* porous organosilicate glass (SiCOH) with two methyl groups to three Si (modelled as Si27C18O45H54), reaction Si-CH3 + H2 → Si-H + CH4 of one molecule with one Si-CH3 bond, at one 1.84 Å bond picked for a low transition state, with the attacked Si bonded to 3 O and 1 C, and the leaving C to 3 H and 1 Si at angles of 110°, 111° and 111° to the bond: PBE0-D3(BJ) on r2SCAN+rVV10 geometries (remark: the glass is a bond-switching model) calculated E<sub>g</sub>(Γ) before the molecule arrives 7.70 eV, calculated Γ–Γ gap of the periodic cell at the reactant-complex geometry 7.77 eV, calculated gamma-point energy gap of the simulation cell at the TS geometry 6.13 eV, calculated E<sub>g</sub> (supercell, Γ, product state) 7.76 eV
* Si<sub>3</sub>N<sub>4</sub> (amorphous), reaction Si-N + H2S → Si-SH + H-N of one molecule with one Si-N bond, attack on the Si of one SiN4 unit, at a 1.65 Å bond selected for a low-lying TS and product, leaving N shared by 3 Si at 118° and 132° to that bond: PBE0-D3(BJ) on r2SCAN+rVV10 geometries (remark: a learned potential made the glass; the molecule splits at another bond first; the attacked bond doesn't fully break) calculated E<sub>g</sub> (supercell, Γ, product state) 4.80 eV
* HfSiO<sub>4</sub> (amorphous), reaction Hf-O + H2 → Hf-H + H-O of one molecule with one Hf-O bond, one typical reaction site, bond length 2.07 Å, first shell of the attacked Hf: 6 O, of the leaving O: 1 Si and 2 Hf at 100° and 141° to the bond: PBE0-D3(BJ) on r2SCAN+rVV10 geometries (remark: a learned potential made the glass) calculated E<sub>g</sub>(Γ) before the molecule arrives 6.57 eV, calculated Γ–Γ gap of the periodic cell at the reactant-complex geometry 6.59 eV
* amorphous Na2Si2O5, reaction Na-O + H2O → Na-OH + H-O of one molecule with one Na-O bond, at one 2.33 Å bond picked as typical, with the attacked Na bonded to 5 O, and the leaving O to 1 Si and 3 Na at angles of 94°, 101° and 113° to the bond: PBE0-D3(BJ) on r2SCAN+rVV10 geometries (remark: a learned potential made the glass) calculated E<sub>g</sub>(Γ) before the molecule arrives 6.00 eV, calculated Γ–Γ gap of the periodic cell at the reactant-complex geometry 6.09 eV
* amorphous organosilicate dielectric (SiCOH) with a CH<sub>2</sub> bridge fraction of 0.25 (model composition Si<sub>32</sub>C<sub>16</sub>O<sub>48</sub>H<sub>32</sub>), reaction Si-O + H2O → Si-OH + H-O of one molecule with one Si-O bond, one typical bond, r = 1.64 Å, θ(Si–O–Si) = 131°, nearest neighbors of attacked Si: 2 O and 2 C, of leaving O: 2 Si: PBE0-D3(BJ) on r2SCAN+rVV10 geometries (remark: the glass is a bond-switching model) calculated E<sub>g</sub>(Γ) before the molecule arrives 7.01 eV, calculated Γ–Γ gap of the periodic cell at the reactant-complex geometry 7.03 eV, calculated E<sub>g</sub> (supercell, Γ, product state) 6.97 eV
* amorphous SiOCN with 11% H (modelled as Si40O40N18C10H14), reaction Si-O + H2 → Si-H + H-O of one molecule with one Si-O bond, at one 1.62 Å bond picked as typical, with the attacked Si bonded to 3 O and 1 N, and the leaving O to 2 Si at an angle of 120° to the bond: PBE0-D3(BJ) on r2SCAN+rVV10 geometries (remark: the glass is a bond-switching model; the attacked bond doesn't fully break) calculated gamma-point energy gap of the simulation cell at the TS geometry 6.51 eV, calculated E<sub>g</sub> (supercell, Γ, product state) 6.29 eV
* Al<sub>2</sub>O<sub>3</sub> (amorphous), reaction Al-O + HF → Al-F + H-O of one molecule with one Al-O bond, for one 1.85 Å Al–O bond chosen for its low-energy transition state, attacked Al coordinated by 5 O, leaving O by 3 Al, Al–O–Al angles 92° and 145° to that bond: PBE0-D3(BJ) on r2SCAN+rVV10 geometries (remark: a learned potential made the glass; the attacked bond doesn't fully break) calculated gamma-point energy gap of the simulation cell at the TS geometry 6.44 eV, calculated E<sub>g</sub> (supercell, Γ, product state) 6.39 eV
* organosilicate glass (SiCOH) with one methyl group to each Si (modelled as Si22C22O33H66), reaction Si-CH3 + NH3 → Si-NH2 + CH4 of one molecule with one Si-CH3 bond, at one 1.83 Å bond picked as typical, with the attacked Si bonded to 3 O and 1 C, and the leaving C to 3 H and 1 Si at angles of 110°, 111° and 111° to the bond: PBE0-D3(BJ) on r2SCAN+rVV10 geometries (remark: the glass is a bond-switching model) calculated E<sub>g</sub>(Γ) before the molecule arrives 7.66 eV
* hydrogenated amorphous silicon, with 10% H (modelled as H12Si108), reaction Si-Si + H2 → Si-H + H-Si of one molecule with one Si-Si bond, at one 2.37 Å bond picked for a low transition state, with the attacked Si bonded to 4 Si, and the leaving Si to 4 Si at angles of 84°, 121° and 131° to the bond: PBE0-D3(BJ) on r2SCAN+rVV10 geometries (remark: a learned potential made the glass) calculated E<sub>g</sub>(Γ) before the molecule arrives 2.23 eV, calculated Γ–Γ gap of the periodic cell at the reactant-complex geometry 2.22 eV, calculated E<sub>g</sub> (supercell, Γ, product state) 2.31 eV
* Si<sub>2</sub>N<sub>2</sub>O (amorphous), reaction Si-N + H2 → Si-H + H-N of one molecule with one Si-N bond, one representative bond, length 1.75 Å, reacting Si center with 1 O and 3 N neighbors, departing N with 3 Si at 119° and 132° relative to the bond: PBE0-D3(BJ) on r2SCAN+rVV10 geometries (remark: a learned potential made the glass; the highest of 2 saddles) calculated gamma-point energy gap of the simulation cell at the TS geometry 5.41 eV
* amorphous SiO2 of low density, reaction Si-O + H2O → Si-OH + H-O of one molecule with one Si-O bond, at one 1.63 Å bond picked as typical, with the attacked Si bonded to 4 O, and the leaving O to 2 Si at an angle of 127° to the bond: PBE0-D3(BJ) on r2SCAN+rVV10 geometries (remark: the glass is a bond-switching model) calculated E<sub>g</sub>(Γ) before the molecule arrives 8.21 eV, calculated Γ–Γ gap of the periodic cell at the reactant-complex geometry 7.76 eV, calculated gamma-point energy gap of the simulation cell at the TS geometry 7.89 eV, calculated E<sub>g</sub> (supercell, Γ, product state) 8.00 eV
* BPSG oxide with atomic ratios B/Si = 3/14 and P/Si = 2/14 (simulation cell Si<sub>28</sub>B<sub>6</sub>P<sub>4</sub>O<sub>75</sub>), reaction Si-O + H2 → Si-H + H-O of one molecule with one Si-O bond, attack on Si bonded to 4 O, cleaving one typical 1.62 Å bond to O that bridges 2 Si at 143°: PBE0-D3(BJ) on r2SCAN+rVV10 geometries (remark: the glass is a bond-switching model; a higher saddle may lie on the way) calculated gamma-point energy gap of the simulation cell at the TS geometry 7.35 eV